Computed values

Formula; Symmetry; System; Theory; Density of states within about 0.2 eV of the Fermi level [states/eV per atom]
elemental silver (11-20); R-3m, No. 166; 4.3 Å film; SCC-DFTB (tight binding); 0.342